Simulation summary

Within BLYP, double perovskite La2FeCoO6 (R-3, No. 148) is found to have a net moment of 0.50 μB/atom.
Within MGGAC, ErIrSi3 (I4mm, No. 107) (+0.8% uniaxial strain along [001]) is found to have a net moment of 0.53 μB/atom.
Within MGGAC, PuIr3B2 (P6/mmm, No. 191) (+2.4% biaxial strain in the (0001) plane) is found to have a net moment of 0.88 μB/atom.
Ta4OsFe3 (P4/mmm, No. 123) was studied in r²SCAN, where its net moment equals 0.47 μB/atom.
Fe4Pt (I4/m, No. 87) (spins parallel) was studied in r²SCAN, where its net moment equals 2.40 μB/atom.
Within optB88-vdW, Co3NiAl2 (Cm, No. 8) is found to have a net moment of 0.32 μB/atom.
Within LDA, Ti7In4 (R-3m, No. 166) (remark: doubtful) is found to have a net moment of 0.00 μB/atom.
NpIr2 (Fd-3m) was studied in HSE06, where its net moment equals 1.26 μB/atom.
TmCuGe (P63mc, No. 186) was studied in SCAN+rVV10, where its net moment equals 0.60 μB/atom.
Within PBEsol, Cd3Dy (I4/mmm, No. 139) (+2.4% uniaxial strain along [110], other dimensions held) is found to have a net moment of 0.00 μB/atom.
Within HISS, MnB2GeO6 (R-3, No. 148) (spins alternating (10-10) planes) is found to have a net moment of 0.00 μB/atom.
Within PBEsol, Sc3CoAg2 (P4/mmm, No. 123) is found to have a net moment of 0.07 μB/atom.